{"compound": "GaSb", "space_group": "#216", "system": "Sb primary knock-on atom (PKA), 13.1 eV PKA bonded to 4 Ga, 144-atom supercell, 0 K, recoil along [0.75 0.4 1], 54° from the direction to a bonded neighbor, impact parameter 1.4 Å relative to the Sb atom 4.1 Å ahead, single trajectory", "method": "r²SCAN molecular dynamics", "time of maximum E_pot [fs]": 232.6, "recoil atom displacement at peak potential energy [angstrom]": 4.25, "minimum Ga–Ga pair separation r_min attained in the simulation box [angstrom]": 2.15, "minimum Ga–Sb distance reached in the cell [angstrom]": 2.28, "minimum Sb–Sb pair separation r_min attained in the simulation box [angstrom]": 2.49}
{"compound": "BN", "space_group": "#216", "system": "N primary knock-on atom (PKA), struck atom bonded to 4 B, 29.7 eV transferred, single event, 184 atoms per cell, 0 K, initial momentum ~3° off [100] and 52° off the direction to a bonded atom, N lying 3.6 Å downrange at a lateral offset of 0.2 Å", "method": "r²SCAN molecular dynamics", "time of maximum E_pot [fs]": 65.5, "recoil atom displacement at peak potential energy [angstrom]": 3.16, "minimum B–B pair separation r_min attained in the simulation box [angstrom]": 2.25, "minimum B–N distance reached in the cell [angstrom]": 1.20, "minimum N–N pair separation r_min attained in the simulation box [angstrom]": 1.18}
{"compound": "WS2", "system": "W primary knock-on atom (PKA), 2H phase, one run with a 32.6 eV PKA bonded to 6 S atoms, 150-atom cell at 0 K, r2SCAN+rVV10 lattice constants, PKA launched ~3° off [-1010] and 38° from the vector to a bonded neighbour, aimed 1.5 Å wide of the S atom 1.9 Å in front", "method": "r²SCAN molecular dynamics", "remark": "may be off, as a trajectory didn't conserve energy well", "time of maximum E_pot [fs]": 173.3, "recoil atom displacement at peak potential energy [angstrom]": 2.77, "minimum S–S pair separation r_min attained in the simulation box [angstrom]": 1.87, "minimum S–W distance reached in the cell [angstrom]": 1.76, "minimum W–W pair separation r_min attained in the simulation box [angstrom]": 2.03}